Computed values

According to DFT (r2SCAN), the (21-30) surface of TiVMoN3 in P-62c has a surface energy σ of 3.17 J/m².